Simulation summary

LC-ωPBE + transition-state theory with a kT/h prefactor gives a Si dangling bond back-bonded to three O atoms near the interface of SiO2 on Si0.75Ge0.25(110) strained to Si (4.3 Å into the amorphous SiO2 from interface 2, total charge 0, reaction: Si• + H2S → Si-SH + H) (remark: one path at one site in one model; the bonds that change differ from those named; only one step of a longer route, starting from an intermediate; not checked against measurements) a log10(k_rev/s⁻¹) with zero-point energy correction at 125 °C of 3.2 and a log10(k_rev/s⁻¹) with zero-point energy correction at 400 °C of 7.4.